Simulation summary

With PBE, we obtain for a neutral missing As atom (site 1 of 2) in TiP-type ZrAs (32-atom simulation cell, Zr-rich chemical potentials) a defect formation energy of 1.3 eV.
With PET-OMat-S (machine-learned potential), we obtain for neutral antisite C on the Si sublattice (site 1 of 2) in 4H-SiC (space group P63mc) (32-atom simulation cell, C-rich chemical potentials) a defect formation energy of 3.2 eV.